Relaxed structures from a DFT study of the reaction O-H* + WF6 → O-WF5* + HF (first ligand exchange) on AlN(10-10), with one OH on each top Al and one H on each top N

They can include metastable forms and reference structures, such as a clean host or a free molecule. Learned potentials proposed many of the starting structures, and made any amorphous part.

A slab (Al48F6H24N48O12W), relaxed in r2SCAN+rVV10 with the first 66 atoms held:
139
Lattice="10.556 0 0 -4.6852 8.7729 0 0 0 30" pbc="T T F"
H 3.759 1.331 6
H 6.495 2.793 6.001
H -1.322 4.256 6
H 1.415 5.717 6.001
H 4.154 7.18 6
H -3.665 8.642 6.001
O 1.744 0.235 6.521
O 4.482 1.697 6.521
O 7.219 3.159 6.521
O -0.599 4.622 6.521
O 2.139 6.083 6.521
O 4.877 7.546 6.521
H 8.129 1.276 7.295
H 0.311 2.738 7.295
H 3.049 4.2 7.295
H 5.787 5.662 7.295
H -2.032 7.125 7.295
H 0.706 8.587 7.295
Al 1.382 0.71 8.15
N 8.305 0.917 8.241
Al 4.12 2.172 8.15
N 0.487 2.38 8.241
Al 6.857 3.634 8.15
N 3.225 3.842 8.241
Al -0.961 5.096 8.15
N 5.963 5.304 8.241
Al 1.777 6.558 8.15
N -1.856 6.766 8.241
Al 4.515 8.021 8.15
N 0.882 8.228 8.241
Al 6.636 0.75 9.088
N 3.014 0.944 9.072
Al -1.182 2.212 9.088
N 5.751 2.406 9.072
Al 1.556 3.675 9.088
N 8.489 3.868 9.072
Al 4.293 5.137 9.088
N 0.671 5.33 9.072
Al -3.525 6.599 9.088
N 3.409 6.792 9.072
Al -0.787 8.061 9.088
N -4.409 8.254 9.072
Al 0 -0.001 10.861
N 6.924 0.212 10.868
Al 2.738 1.462 10.861
N -0.894 1.675 10.868
Al 5.475 2.924 10.861
N 1.844 3.137 10.868
Al -2.343 4.386 10.861
N 4.582 4.599 10.868
Al 0.395 5.848 10.861
N -3.237 6.061 10.868
Al 3.133 7.31 10.861
N -0.499 7.523 10.868
Al 5.278 0.001 11.768
N 1.645 0.212 11.762
Al 8.015 1.463 11.768
N 4.383 1.675 11.762
Al 0.197 2.925 11.768
N 7.121 3.137 11.762
Al 2.935 4.387 11.768
N -0.697 4.599 11.762
Al 5.673 5.849 11.768
N 2.041 6.061 11.762
Al -2.145 7.311 11.768
N 4.778 7.523 11.762
Al 1.369 0.729 13.554
N 8.293 0.943 13.554
Al 4.106 2.195 13.553
N 0.475 2.405 13.556
Al 6.844 3.655 13.553
N 3.209 3.867 13.555
Al -0.974 5.117 13.554
N 5.95 5.329 13.554
Al 1.765 6.579 13.553
N -1.867 6.793 13.564
Al 4.501 8.042 13.551
N 0.871 8.253 13.558
Al 6.65 0.733 14.45
N 6.144 8.252 14.449
N 3.018 0.942 14.452
Al -1.171 2.193 14.455
N 5.753 2.404 14.454
Al 1.565 3.653 14.46
N -2.065 3.868 14.453
Al 4.303 5.117 14.453
N 0.672 5.332 14.457
Al 7.036 6.577 14.458
N 3.409 6.794 14.454
Al -0.772 8.045 14.458
Al -0.011 0.019 16.234
N 6.927 0.214 16.239
Al 2.719 1.486 16.235
N 9.654 1.672 16.238
Al 5.462 2.954 16.235
N 1.834 3.137 16.244
Al -2.352 4.402 16.236
N 4.578 4.6 16.229
Al 0.395 5.857 16.241
N 7.316 6.053 16.246
Al 3.133 7.327 16.237
N -0.477 7.526 16.265
N 1.662 0.18 17.043
Al 5.289 0.016 17.125
N 4.394 1.656 17.08
N 7.136 3.112 17.083
N -0.682 4.576 17.081
N 2.061 6.038 17.088
Al -2.143 7.297 17.123
N 4.798 7.496 17.083
Al 8.031 1.453 17.15
Al 0.205 2.894 17.18
Al 2.952 4.352 17.168
Al 5.674 5.817 17.184
H 1.496 0.457 18.022
H 4.164 1.977 18.031
H 6.926 3.467 18.026
H -0.855 4.875 18.047
H 4.652 7.819 18.046
H 1.91 6.314 18.062
O 8.09 0.819 18.782
O 0.233 2.296 18.785
O 3.098 3.764 18.776
O 5.781 5.143 18.758
O -1.819 6.76 18.763
O 1.136 8.447 18.821
H 6.719 0.098 19.056
H 3.805 4.118 19.326
H 8.766 1.125 19.398
H 0.923 2.494 19.423
F 2.946 0.412 19.582
H 6.127 5.576 19.552
H 0.546 8.293 19.648
F -3.814 8.141 19.668
W -2.16 7.467 20.435
F -0.241 7.912 20.758
F 6.988 6.283 20.944
F -1.341 5.984 21.223
F -2.491 8.467 21.955

A slab (Al48F6H24N48O12W), relaxed in r2SCAN+rVV10 with the first 66 atoms held:
139
Lattice="10.556 0 0 -4.6852 8.7729 0 0 0 30" pbc="T T F"
H 3.759 1.331 6
H 6.495 2.793 6.001
H -1.322 4.256 6
H 1.415 5.717 6.001
H 4.154 7.18 6
H -3.665 8.642 6.001
O 1.744 0.235 6.521
O 4.482 1.697 6.521
O 7.219 3.159 6.521
O -0.599 4.622 6.521
O 2.139 6.083 6.521
O 4.877 7.546 6.521
H 8.129 1.276 7.295
H 0.311 2.738 7.295
H 3.049 4.2 7.295
H 5.787 5.662 7.295
H -2.032 7.125 7.295
H 0.706 8.587 7.295
Al 1.382 0.71 8.15
N 8.305 0.917 8.241
Al 4.12 2.172 8.15
N 0.487 2.38 8.241
Al 6.857 3.634 8.15
N 3.225 3.842 8.241
Al -0.961 5.096 8.15
N 5.963 5.304 8.241
Al 1.777 6.558 8.15
N -1.856 6.766 8.241
Al 4.515 8.021 8.15
N 0.882 8.228 8.241
Al 6.636 0.75 9.088
N 3.014 0.944 9.072
Al -1.182 2.212 9.088
N 5.751 2.406 9.072
Al 1.556 3.675 9.088
N 8.489 3.868 9.072
Al 4.293 5.137 9.088
N 0.671 5.33 9.072
Al -3.525 6.599 9.088
N 3.409 6.792 9.072
Al -0.787 8.061 9.088
N -4.409 8.254 9.072
Al 0 -0.001 10.861
N 6.924 0.212 10.868
Al 2.738 1.462 10.861
N -0.894 1.675 10.868
Al 5.475 2.924 10.861
N 1.844 3.137 10.868
Al -2.343 4.386 10.861
N 4.582 4.599 10.868
Al 0.395 5.848 10.861
N -3.237 6.061 10.868
Al 3.133 7.31 10.861
N -0.499 7.523 10.868
Al 5.278 0.001 11.768
N 1.645 0.212 11.762
Al 8.015 1.463 11.768
N 4.383 1.675 11.762
Al 0.197 2.925 11.768
N 7.121 3.137 11.762
Al 2.935 4.387 11.768
N -0.697 4.599 11.762
Al 5.673 5.849 11.768
N 2.041 6.061 11.762
Al -2.145 7.311 11.768
N 4.778 7.523 11.762
Al 6.845 3.657 13.548
N 5.948 5.33 13.549
Al 1.375 0.729 13.552
N 8.288 0.943 13.558
Al 4.105 2.19 13.553
N 0.482 2.406 13.551
N 3.208 3.865 13.554
Al -0.972 5.121 13.553
Al 1.76 6.582 13.553
N -1.861 6.797 13.565
Al 4.499 8.044 13.55
N 0.863 8.252 13.567
Al -1.165 2.196 14.44
N 5.755 2.405 14.443
N -2.062 3.867 14.445
Al 4.299 5.121 14.445
Al 7.04 6.58 14.448
N -4.409 8.254 14.443
Al 6.64 0.728 14.463
N 3.019 0.936 14.463
Al 1.566 3.655 14.459
N 0.672 5.335 14.466
N 3.404 6.797 14.453
Al -0.771 8.034 14.496
Al -0.001 0.012 16.223
Al 2.731 1.477 16.24
N -0.877 1.675 16.218
Al 5.468 2.959 16.214
N 1.84 3.13 16.243
Al -2.352 4.422 16.222
N 4.569 4.599 16.218
N 7.307 6.061 16.218
Al 3.117 7.335 16.234
N 6.907 0.218 16.259
Al 0.387 5.866 16.252
N -0.493 7.521 16.321
N 1.659 0.181 17.089
Al 8.045 1.469 17.098
N 4.406 1.688 17.077
N 7.142 3.12 17.061
N -0.682 4.569 17.082
N 2.061 6.035 17.095
N 4.795 7.495 17.068
Al 0.209 2.9 17.161
Al 2.951 4.351 17.158
Al 5.673 5.811 17.152
Al -2.169 7.265 17.225
Al 5.26 0.021 17.261
H 1.456 0.543 18.029
H 4.176 2.062 18.007
H 6.932 3.456 18.009
H -0.903 4.888 18.033
H 4.629 7.817 18.026
H 1.92 6.294 18.075
O 8.332 0.931 18.744
O -2.321 6.426 18.747
O 0.346 2.306 18.789
O 3.1 3.773 18.781
O 5.725 5.167 18.762
F -0.751 8.538 18.864
O 1.481 8.566 18.864
H 7.119 0.168 19.014
H 9.062 1.301 19.259
H 1.026 2.7 19.347
H 3.823 4.142 19.304
H 6.474 5.515 19.263
H -2.031 6.832 19.567
F 0.408 6.529 20.111
F 4.952 1.413 20.45
W 0.396 8.344 20.543
F -1.379 7.954 21.02
F 2.167 8.061 21.049
F 0.384 8.603 22.374

A slab (Al48F6H24N48O12W), relaxed in r2SCAN+rVV10 with the first 66 atoms held:
139
Lattice="10.556 0 0 -4.6852 8.7729 0 0 0 30" pbc="T T F"
H 3.759 1.331 6
H 6.495 2.793 6.001
H -1.322 4.256 6
H 1.415 5.717 6.001
H 4.154 7.18 6
H -3.665 8.642 6.001
O 1.744 0.235 6.521
O 4.482 1.697 6.521
O 7.219 3.159 6.521
O -0.599 4.622 6.521
O 2.139 6.083 6.521
O 4.877 7.546 6.521
H 8.129 1.276 7.295
H 0.311 2.738 7.295
H 3.048 4.2 7.295
H 5.787 5.662 7.295
H -2.032 7.125 7.295
H 0.706 8.587 7.295
Al 1.382 0.71 8.15
N 8.305 0.917 8.241
Al 4.12 2.172 8.15
N 0.487 2.38 8.241
Al 6.857 3.634 8.15
N 3.225 3.842 8.241
Al -0.961 5.096 8.15
N 5.963 5.304 8.241
Al 1.777 6.558 8.15
N -1.856 6.766 8.241
Al 4.515 8.02 8.15
N 0.882 8.228 8.241
Al 6.636 0.75 9.088
N 3.014 0.944 9.072
Al -1.182 2.212 9.088
N 5.751 2.406 9.072
Al 1.556 3.675 9.088
N 8.489 3.868 9.072
Al 4.293 5.137 9.088
N 0.671 5.33 9.072
Al -3.525 6.599 9.088
N 3.409 6.792 9.072
Al -0.787 8.061 9.088
N -4.409 8.254 9.072
N 6.924 0.212 10.868
Al 2.738 1.462 10.861
N -0.894 1.675 10.868
Al 5.475 2.924 10.861
N 1.844 3.137 10.868
Al -2.343 4.386 10.861
N 4.582 4.599 10.868
Al 0.395 5.848 10.861
N -3.237 6.061 10.868
Al 3.133 7.31 10.861
N -0.499 7.523 10.868
Al -4.685 8.772 10.861
Al 5.278 0 11.768
N 1.645 0.212 11.762
Al 8.015 1.463 11.768
N 4.383 1.674 11.762
Al 0.197 2.925 11.768
N 7.121 3.137 11.762
Al 2.935 4.387 11.768
N -0.697 4.599 11.762
Al 5.673 5.849 11.768
N 2.041 6.061 11.762
Al -2.145 7.311 11.768
N 4.778 7.523 11.762
Al 4.108 2.195 13.548
Al 1.764 6.58 13.55
Al 1.367 0.728 13.553
N 8.297 0.945 13.554
N 0.47 2.403 13.554
Al 6.845 3.657 13.555
N 3.211 3.867 13.551
Al -0.977 5.118 13.553
N 5.956 5.333 13.565
N -1.875 6.79 13.566
Al 4.505 8.041 13.553
N 0.87 8.253 13.555
Al 6.651 0.733 14.448
N 3.018 0.943 14.442
N 5.754 2.404 14.448
Al 1.563 3.655 14.447
N 0.669 5.33 14.448
N 3.409 6.792 14.445
Al -1.173 2.194 14.461
N -2.067 3.875 14.466
Al 4.302 5.117 14.452
Al 7.043 6.574 14.489
Al -0.777 8.042 14.451
N 6.149 8.247 14.46
Al 10.542 0.016 16.24
N 6.934 0.21 16.229
Al 2.731 1.497 16.215
N 9.657 1.671 16.243
Al 5.467 2.953 16.227
N 1.834 3.137 16.224
N 4.573 4.597 16.224
Al 0.389 5.864 16.228
Al 3.128 7.324 16.227
N -0.498 7.523 16.24
Al -2.35 4.402 16.255
N -3.232 6.064 16.321
N 1.666 0.213 17.056
N 4.403 1.65 17.068
N 7.138 3.103 17.079
N -0.676 4.576 17.094
N 2.059 6.03 17.068
N 4.788 7.49 17.085
Al 0.617 8.768 17.121
Al 8.027 1.435 17.169
Al 0.212 2.889 17.164
Al 2.939 4.35 17.156
Al 5.65 5.808 17.212
Al -2.134 7.338 17.175
H 1.465 0.559 18.003
H 4.186 1.988 18.015
H 6.909 3.434 18.025
H 1.879 6.359 18.022
H 4.596 7.848 18.029
H -0.825 4.857 18.067
O 5.629 4.991 18.744
O 0.802 8.147 18.744
O 8.169 0.836 18.788
O 0.362 2.312 18.783
O 3.04 3.726 18.767
O -1.504 7.048 18.847
H -0.555 7.368 18.981
F -3.8 7.43 19.201
H 1.088 2.65 19.321
H 3.777 4.079 19.281
H 8.852 1.215 19.351
H 1.447 8.521 19.354
H 6.03 5.351 19.537
F 2.426 0.329 20.11
F -2.643 5.477 20.512
W -2.523 7.341 20.665
F -0.769 6.921 21.12
F 6.375 7.064 21.465
F -2.336 8.141 22.324

A slab (Al48H24N48O12), relaxed in r2SCAN+rVV10 with the first 66 atoms held:
132
Lattice="10.556 0 0 -4.6852 8.7729 0 0 0 30" pbc="T T F"
H 3.759 1.331 6
H 6.495 2.793 6.001
H -1.322 4.256 6
H 1.415 5.717 6.001
H 4.154 7.18 6
H -3.665 8.642 6.001
O 1.744 0.235 6.521
O 4.482 1.697 6.521
O 7.219 3.159 6.521
O -0.599 4.622 6.521
O 2.139 6.083 6.521
O 4.877 7.546 6.521
H 8.129 1.276 7.295
H 0.311 2.738 7.295
H 3.048 4.2 7.295
H 5.787 5.662 7.295
H -2.032 7.125 7.295
H 0.706 8.587 7.295
Al 1.382 0.71 8.15
N 8.305 0.917 8.241
Al 4.12 2.172 8.15
N 0.487 2.38 8.241
Al 6.857 3.634 8.15
N 3.225 3.842 8.241
Al -0.961 5.096 8.15
N 5.963 5.304 8.241
Al 1.777 6.558 8.15
N -1.856 6.766 8.241
Al 4.515 8.02 8.15
N 0.882 8.228 8.241
Al 6.636 0.75 9.088
N 3.014 0.944 9.072
Al -1.182 2.212 9.088
N 5.751 2.406 9.072
Al 1.556 3.675 9.088
N 8.489 3.868 9.072
Al 4.293 5.137 9.088
N 0.671 5.33 9.072
Al -3.525 6.599 9.088
N 3.409 6.792 9.072
Al -0.787 8.061 9.088
N -4.409 8.254 9.072
N 6.924 0.212 10.868
Al 2.738 1.462 10.861
N -0.894 1.675 10.868
Al 5.475 2.924 10.861
N 1.844 3.137 10.868
Al -2.343 4.386 10.861
N 4.582 4.599 10.868
Al 0.395 5.848 10.861
N -3.237 6.061 10.868
Al 3.133 7.31 10.861
N -0.499 7.523 10.868
Al -4.685 8.772 10.861
Al 5.278 0 11.768
N 1.645 0.212 11.762
Al 8.015 1.463 11.768
N 4.383 1.674 11.762
Al 0.197 2.925 11.768
N 7.121 3.137 11.762
Al 2.935 4.387 11.768
N -0.697 4.599 11.762
Al 5.673 5.849 11.768
N 2.041 6.061 11.762
Al -2.145 7.311 11.768
N 4.778 7.523 11.762
Al 1.368 0.731 13.552
N 8.293 0.944 13.557
Al 4.106 2.193 13.552
N 0.475 2.406 13.557
Al 6.844 3.656 13.552
N 3.212 3.868 13.557
Al -0.974 5.118 13.552
N 5.95 5.33 13.557
Al 1.764 6.58 13.552
N -1.868 6.792 13.557
Al 4.501 8.042 13.552
N 0.87 8.254 13.557
Al 6.647 0.731 14.458
N 3.014 0.943 14.452
Al -1.171 2.193 14.458
N 5.752 2.405 14.452
Al 1.567 3.655 14.458
N -2.066 3.867 14.452
Al 4.304 5.117 14.458
N 0.672 5.329 14.452
Al -3.514 6.58 14.458
N 3.41 6.792 14.452
Al -0.776 8.042 14.458
N -4.409 8.254 14.452
Al -0.011 0.02 16.231
N 6.924 0.213 16.246
Al 2.727 1.482 16.231
N -0.894 1.675 16.246
Al 5.465 2.944 16.231
N 1.844 3.137 16.246
Al -2.353 4.406 16.231
N 4.581 4.599 16.246
Al 0.384 5.868 16.231
N -3.237 6.061 16.246
Al 3.122 7.331 16.232
N -0.499 7.524 16.246
N 1.659 0.187 17.078
N 4.398 1.65 17.078
N 7.135 3.112 17.078
N -0.683 4.573 17.078
N 2.055 6.036 17.078
N 4.793 7.498 17.078
Al 8.025 1.44 17.168
Al 0.207 2.902 17.167
Al 2.945 4.364 17.168
Al 5.683 5.826 17.167
Al -2.136 7.288 17.167
Al 0.603 8.751 17.168
H 1.46 0.533 18.024
H 4.198 1.995 18.024
H 6.936 3.457 18.024
H -0.882 4.919 18.024
H 1.855 6.382 18.024
H 4.594 7.843 18.024
O 8.219 0.875 18.797
O 0.401 2.338 18.796
O 3.139 3.801 18.797
O 5.876 5.262 18.797
O -1.944 6.724 18.796
O 0.799 8.188 18.798
H 8.926 1.274 19.316
H 1.108 2.736 19.317
H 3.847 4.199 19.315
H 6.582 5.66 19.317
H -1.237 7.122 19.316
H 1.507 8.587 19.316

A slab (Al48F5H23N48O12W), relaxed in r2SCAN+rVV10 with the first 66 atoms held:
137
Lattice="10.556 0 0 -4.6852 8.7729 0 0 0 30" pbc="T T F"
H 3.759 1.331 6
H 6.495 2.793 6.001
H -1.322 4.256 6
H 1.415 5.717 6.001
H 4.154 7.18 6
H -3.665 8.642 6.001
O 1.744 0.235 6.521
O 4.482 1.697 6.521
O 7.219 3.159 6.521
O -0.599 4.622 6.521
O 2.139 6.083 6.521
O 4.877 7.546 6.521
H 8.129 1.276 7.295
H 0.311 2.738 7.295
H 3.049 4.2 7.295
H 5.787 5.662 7.295
H -2.032 7.125 7.295
H 0.706 8.587 7.295
Al 1.382 0.71 8.15
N 8.305 0.917 8.241
Al 4.12 2.172 8.15
N 0.487 2.38 8.241
Al 6.857 3.634 8.15
N 3.225 3.842 8.241
Al -0.961 5.096 8.15
N 5.963 5.304 8.241
Al 1.777 6.558 8.15
N -1.856 6.766 8.241
Al 4.515 8.021 8.15
N 0.882 8.228 8.241
Al 6.636 0.75 9.088
N 3.014 0.944 9.072
Al -1.182 2.212 9.088
N 5.751 2.406 9.072
Al 1.556 3.675 9.088
N 8.489 3.868 9.072
Al 4.293 5.137 9.088
N 0.671 5.33 9.072
Al -3.525 6.599 9.088
N 3.409 6.792 9.072
Al -0.787 8.061 9.088
N -4.409 8.254 9.072
Al 0 -0.001 10.861
N 6.924 0.212 10.868
Al 2.738 1.462 10.861
N -0.894 1.675 10.868
Al 5.475 2.924 10.861
N 1.844 3.137 10.868
Al -2.343 4.386 10.861
N 4.582 4.599 10.868
Al 0.395 5.848 10.861
N -3.237 6.061 10.868
Al 3.133 7.31 10.861
N -0.499 7.523 10.868
Al 5.278 0.001 11.768
N 1.645 0.212 11.762
Al 8.015 1.463 11.768
N 4.383 1.675 11.762
Al 0.197 2.925 11.768
N 7.121 3.137 11.762
Al 2.935 4.387 11.768
N -0.697 4.599 11.762
Al 5.673 5.849 11.768
N 2.041 6.061 11.762
Al -2.145 7.311 11.768
N 4.778 7.523 11.762
Al 1.369 0.731 13.553
N 8.294 0.944 13.554
Al 4.107 2.193 13.553
N 0.474 2.405 13.555
Al 6.842 3.656 13.553
N 3.212 3.867 13.553
Al -0.975 5.118 13.554
N 5.95 5.33 13.559
Al 1.765 6.581 13.552
N -1.87 6.792 13.564
Al 4.501 8.042 13.553
N 0.87 8.255 13.558
Al 6.649 0.734 14.456
N 3.016 0.939 14.452
Al -1.173 2.195 14.455
N 5.753 2.407 14.453
Al 1.566 3.657 14.452
N 8.487 3.872 14.456
Al 4.301 5.116 14.457
N 0.671 5.333 14.452
Al 7.039 6.575 14.463
N 3.409 6.792 14.452
Al -0.771 8.042 14.459
N -4.406 8.251 14.455
Al 10.538 0.024 16.231
N 6.93 0.218 16.236
Al 2.731 1.489 16.229
N -0.896 1.675 16.236
Al 5.464 2.946 16.237
N 1.844 3.136 16.23
Al 8.2 4.399 16.241
N 4.576 4.598 16.237
Al 0.396 5.866 16.237
Al 3.119 7.333 16.234
N 7.313 6.06 16.27
N -0.496 7.522 16.258
N 1.658 0.192 17.084
N 4.397 1.65 17.075
N 7.132 3.114 17.09
N -0.676 4.568 17.063
N 2.06 6.035 17.084
Al -2.14 7.312 17.122
N 4.791 7.507 17.079
Al 8.028 1.442 17.17
Al 0.215 2.891 17.151
Al 2.941 4.358 17.171
Al 5.652 5.827 17.18
Al 0.618 8.763 17.177
H 1.456 0.56 18.023
H 4.191 1.996 18.021
H 6.956 3.443 18.047
H -0.811 4.797 18.047
H 1.854 6.379 18.032
H 4.579 7.864 18.02
O 8.238 0.863 18.787
O 0.404 2.32 18.771
O 3.094 3.735 18.778
O 5.702 5.218 18.791
O -1.896 6.854 18.826
O 0.876 8.219 18.786
H 8.895 1.305 19.337
H 1.075 2.747 19.317
H 3.781 4.136 19.321
H 1.586 8.622 19.298
H 6.048 5.652 19.573
F -2.101 4.454 19.84
F 0.163 5.649 19.992
W -1.564 6.151 20.455
F -3.334 6.428 20.99
F -1.037 7.741 21.206
F -1.282 5.334 22.107

A slab (Al48F5H23N48O12W), relaxed in r2SCAN+rVV10 with the first 66 atoms held:
137
Lattice="10.556 0 0 -4.6852 8.7729 0 0 0 30" pbc="T T F"
H 3.759 1.331 6
H 6.495 2.793 6.001
H -1.322 4.256 6
H 1.415 5.717 6.001
H 4.154 7.18 6
H -3.665 8.642 6.001
O 1.744 0.235 6.521
O 4.482 1.697 6.521
O 7.219 3.159 6.521
O -0.599 4.622 6.521
O 2.139 6.083 6.521
O 4.877 7.546 6.521
H 8.129 1.276 7.295
H 0.311 2.738 7.295
H 3.049 4.2 7.295
H 5.787 5.662 7.295
H -2.032 7.125 7.295
H 0.706 8.587 7.295
Al 1.382 0.71 8.15
N 8.305 0.917 8.241
Al 4.12 2.172 8.15
N 0.487 2.38 8.241
Al 6.857 3.634 8.15
N 3.225 3.842 8.241
Al -0.961 5.096 8.15
N 5.963 5.304 8.241
Al 1.777 6.558 8.15
N -1.856 6.766 8.241
Al 4.515 8.021 8.15
N 0.882 8.228 8.241
Al 6.636 0.75 9.088
N 3.014 0.944 9.072
Al -1.182 2.212 9.088
N 5.751 2.406 9.072
Al 1.556 3.675 9.088
N 8.489 3.868 9.072
Al 4.293 5.137 9.088
N 0.671 5.33 9.072
Al -3.525 6.599 9.088
N 3.409 6.792 9.072
Al -0.787 8.061 9.088
N -4.409 8.254 9.072
Al 0 -0.001 10.861
N 6.924 0.212 10.868
Al 2.738 1.462 10.861
N -0.894 1.675 10.868
Al 5.475 2.924 10.861
N 1.844 3.137 10.868
Al -2.343 4.386 10.861
N 4.582 4.599 10.868
Al 0.395 5.848 10.861
N -3.237 6.061 10.868
Al 3.133 7.31 10.861
N -0.499 7.523 10.868
Al 5.278 0.001 11.768
N 1.645 0.212 11.762
Al 8.015 1.463 11.768
N 4.383 1.675 11.762
Al 0.197 2.925 11.768
N 7.121 3.137 11.762
Al 2.935 4.387 11.768
N -0.697 4.599 11.762
Al 5.673 5.849 11.768
N 2.041 6.061 11.762
Al -2.145 7.311 11.768
N 4.778 7.523 11.762
Al 1.368 0.731 13.553
N 8.294 0.945 13.555
Al 4.107 2.195 13.551
N 0.474 2.405 13.555
Al 6.843 3.655 13.554
N 3.211 3.868 13.554
Al -0.975 5.119 13.553
N 5.95 5.329 13.558
Al 1.765 6.58 13.553
N -1.87 6.793 13.563
Al 4.5 8.042 13.552
N 0.872 8.254 13.557
Al 6.65 0.733 14.457
N 3.017 0.942 14.451
Al -1.172 2.195 14.457
N 5.752 2.405 14.453
Al 1.566 3.656 14.453
N -2.066 3.872 14.459
Al 4.302 5.116 14.458
N 0.669 5.331 14.454
Al 7.036 6.576 14.459
N 3.411 6.792 14.453
Al -0.771 8.044 14.455
N 6.147 8.251 14.453
Al 10.535 0.024 16.23
N 6.931 0.217 16.237
Al 2.731 1.493 16.228
N -0.896 1.681 16.24
Al 5.463 2.941 16.237
N 1.84 3.141 16.234
Al 8.201 4.398 16.242
N 4.579 4.596 16.239
Al 0.395 5.866 16.236
Al 3.124 7.333 16.236
N 7.314 6.057 16.262
N -0.494 7.521 16.251
N 1.656 0.197 17.061
N 4.398 1.644 17.082
N 7.134 3.109 17.085
N -0.685 4.583 17.094
N 2.06 6.035 17.078
Al -2.143 7.316 17.099
N 4.796 7.498 17.086
Al 8.029 1.438 17.174
Al 0.213 2.898 17.164
Al 2.943 4.361 17.17
Al 5.662 5.821 17.184
Al 0.619 8.755 17.179
H 1.448 0.549 18.004
H 4.184 1.977 18.031
H 6.927 3.446 18.033
H 1.858 6.395 18.02
H 4.603 7.856 18.03
H -0.828 4.863 18.067
O 8.238 0.863 18.79
O 0.397 2.33 18.783
O 3.081 3.752 18.782
O 5.771 5.147 18.771
O -1.942 6.938 18.83
O 0.893 8.165 18.773
H 8.962 1.217 19.318
H 1.129 2.674 19.309
H 3.786 4.118 19.327
H 1.593 8.57 19.297
H 6.127 5.554 19.562
F -4.036 8.026 19.895
F 2.955 0.506 19.992
W -2.301 7.579 20.484
F -3.034 5.961 21.053
F -0.691 7.101 21.221
F -2.811 8.349 22.104

A slab (Al48F5H23N48O12W), relaxed in r2SCAN+rVV10 with the first 66 atoms held:
137
Lattice="10.556 0 0 -4.6852 8.7729 0 0 0 30" pbc="T T F"
H 3.759 1.331 6
H 6.495 2.793 6.001
H -1.322 4.256 6
H 1.415 5.717 6.001
H 4.154 7.18 6
H -3.665 8.642 6.001
O 1.744 0.235 6.521
O 4.482 1.697 6.521
O 7.219 3.159 6.521
O -0.599 4.622 6.521
O 2.139 6.083 6.521
O 4.877 7.546 6.521
H 8.129 1.276 7.295
H 0.311 2.738 7.295
H 3.049 4.2 7.295
H 5.787 5.662 7.295
H -2.032 7.125 7.295
H 0.706 8.587 7.295
Al 1.382 0.71 8.15
N 8.305 0.917 8.241
Al 4.12 2.172 8.15
N 0.487 2.38 8.241
Al 6.857 3.634 8.15
N 3.225 3.842 8.241
Al -0.961 5.096 8.15
N 5.963 5.304 8.241
Al 1.777 6.558 8.15
N -1.856 6.766 8.241
Al 4.515 8.021 8.15
N 0.882 8.228 8.241
Al 6.636 0.75 9.088
N 3.014 0.944 9.072
Al -1.182 2.212 9.088
N 5.751 2.406 9.072
Al 1.556 3.675 9.088
N 8.489 3.868 9.072
Al 4.293 5.137 9.088
N 0.671 5.33 9.072
Al -3.525 6.599 9.088
N 3.409 6.792 9.072
Al -0.787 8.061 9.088
N -4.409 8.254 9.072
Al 0 -0.001 10.861
N 6.924 0.212 10.868
Al 2.738 1.462 10.861
N -0.894 1.675 10.868
Al 5.475 2.924 10.861
N 1.844 3.137 10.868
Al -2.343 4.386 10.861
N 4.582 4.599 10.868
Al 0.395 5.848 10.861
N -3.237 6.061 10.868
Al 3.133 7.31 10.861
N -0.499 7.523 10.868
Al 5.278 0.001 11.768
N 1.645 0.212 11.762
Al 8.015 1.463 11.768
N 4.383 1.675 11.762
Al 0.197 2.925 11.768
N 7.121 3.137 11.762
Al 2.935 4.387 11.768
N -0.697 4.599 11.762
Al 5.673 5.849 11.768
N 2.041 6.061 11.762
Al -2.145 7.311 11.768
N 4.778 7.523 11.762
Al 1.366 0.731 13.552
N 8.294 0.944 13.557
Al 4.107 2.196 13.552
N 0.471 2.404 13.557
Al 6.845 3.656 13.555
N 3.213 3.869 13.558
Al -0.975 5.116 13.553
N 5.95 5.33 13.559
Al 1.766 6.578 13.552
N -1.87 6.79 13.556
Al 4.501 8.041 13.554
N 0.874 8.254 13.552
N 3.015 0.942 14.447
N 0.672 5.328 14.449
Al -0.773 8.043 14.438
Al 6.649 0.732 14.454
Al 9.382 2.194 14.462
N 5.753 2.405 14.456
Al 1.565 3.654 14.456
N -2.066 3.871 14.461
Al 4.305 5.117 14.463
Al 7.039 6.578 14.458
N 3.41 6.792 14.456
N 6.147 8.253 14.457
Al 10.538 0.026 16.238
N 6.92 0.208 16.241
Al 2.724 1.491 16.227
N 9.648 1.674 16.249
Al 5.465 2.948 16.239
N 1.838 3.136 16.238
Al -2.348 4.402 16.248
N 4.588 4.604 16.249
Al 0.397 5.857 16.232
Al 3.124 7.325 16.241
N -0.487 7.518 16.219
N -3.231 6.063 16.254
N 1.659 0.191 17.069
N 4.395 1.648 17.069
N 7.135 3.112 17.09
N -0.678 4.577 17.09
N 2.062 6.03 17.079
Al -2.129 7.317 17.098
N 4.796 7.5 17.088
Al 0.591 8.764 17.12
Al 8.015 1.437 17.175
Al 0.208 2.894 17.176
Al 2.946 4.355 17.172
Al 5.683 5.829 17.183
H 1.498 0.534 18.026
H 4.18 1.954 18.028
H 6.931 3.454 18.038
H 1.845 6.293 18.048
H 4.586 7.846 18.032
H -0.791 4.872 18.065
O 8.091 0.794 18.785
O 0.338 2.272 18.778
O 3.1 3.731 18.767
O 5.879 5.237 18.792
O -1.74 6.935 18.763
O 0.795 8.202 18.777
H 1.556 8.556 19.268
H 8.705 1.181 19.417
H 0.972 2.663 19.388
H 3.704 4.124 19.402
H 6.383 5.651 19.494
F 0.538 5.975 19.672
F 3.502 0.365 19.821
W -0.722 7.325 20.231
F -1.323 5.726 21.007
F 0.689 7.904 21.305
F -1.876 7.842 21.597
